Crystal & Symmetry & Theory & V$_{zz}$(Ru) [×10²¹ V/m²] & Ru quadrupolar asymmetry parameter η$_Q$ & Magnitude of the Ru quadrupole coupling constant [MHz] & Highest pure quadrupole resonance frequency of ruthenium [MHz] \\
\hline
RuPd7 & Fm-3m & DFT (r2SCAN) & 1.13 & 0.00 & 12.6 & 3.78 \\